formula	space group	case	theory	share of the lattice thermal conductivity that is tunnelling between modes at 300 K by the Boltzmann equation in r2SCAN, with one element's mass changed [%]	share of the heat-carrying phonons' scattering that is by four-phonon collisions at 300 K by the Boltzmann equation in r2SCAN, with one element's mass changed [%]	free path beyond which half of the heat is carried at 300 K by the Boltzmann equation in r2SCAN, with one element's mass changed [nm]	lattice thermal conductivity along a at 300 K by the Boltzmann equation in r2SCAN, with one element's mass changed [W/(m K)]	lattice thermal conductivity along b at 300 K by the Boltzmann equation in r2SCAN, with one element's mass changed [W/(m K)]	lattice thermal conductivity along c at 300 K by the Boltzmann equation in r2SCAN, with one element's mass changed [W/(m K)]
InGaTe3	Cc	temperature: 300, mass of: In, mass: 69.7	Boltzmann equation in r2SCAN, with In's mass set to 69.7	3.12	17.9	63.9	2.12	1.60	2.15
beta-YDS	-	temperature: 300, mass of: Y, mass: 114.8	Boltzmann equation in r2SCAN, with Y's mass set to 114.8	3.19	13.6	41.5	10.41	5.93	8.12
BiO5Sb	P2_12_12_1, orthorhombic	temperature: 300, mass of: Bi, mass: 74.9	Boltzmann equation in r2SCAN, with Bi's mass set to 74.9	11.92	22.7	29.3	2.74	2.35	2.49
GeNaO5Sb	C2/c, monoclinic	temperature: 300, mass of: Na, mass: 4.0	Boltzmann equation in r2SCAN+rVV10, with Na's mass set to 4	7.20	21.7	31.2	5.19	4.23	7.84
CaIn2O4 (calcium indate)	Pnma, orthorhombic	temperature: 300, mass of: Ca, mass: 87.6	Boltzmann equation in r2SCAN, with Ca's mass set to 87.6	14.48	19.8	11.4	2.35	5.58	2.31
Ga2GeS	I-42d, tetragonal	temperature: 300, mass of: S, mass: 79.0	Boltzmann equation in r2SCAN+rVV10, with S's mass set to 79	1.79	8.8	85.8	10.68	10.68	10.14
ordered BeSn0.5Si0.5Sb2	I-4, tetragonal	temperature: 300, mass of: Sb, mass: 74.9	Boltzmann equation in r2SCAN, with Sb's mass set to 74.9	0.16	7.8	310.3	27.80	27.80	20.54
MoN4Zn3	Pmn2_1, orthorhombic	temperature: 300, grain: 20, mass of: Mo, mass: 183.8	Boltzmann equation in r2SCAN, with Mo's mass set to 183.8	1.00	8.0	203.6	35.27	32.00	39.01
LN-type zinc metastannate	-	temperature: 300, mass of: Zn, mass: 24.3	Boltzmann equation in r2SCAN, with Zn's mass set to 24.3	4.29	10.6	56.5	9.27	9.27	10.46
GaO6TeY	P-31c, trigonal	temperature: 300, mass of: Y, mass: 23.0	Boltzmann equation in r2SCAN, with Y's mass set to 23	4.39	2.1	59.6	13.78	13.78	9.69
ordered Mg0.75Zn0.25Se	P-43m, cubic	temperature: 300, mass of: Mg, mass: 112.4	Boltzmann equation in r2SCAN+rVV10, with Mg's mass set to 112.4	1.86	12.5	128.2	10.26	10.26	10.26
CsHgSe3Y	Cmcm, orthorhombic	temperature: 300, mass of: Cs, mass: 39.0	Boltzmann equation in r2SCAN, with Cs's mass set to 39	12.87	15.6	11.9	1.40	0.42	0.96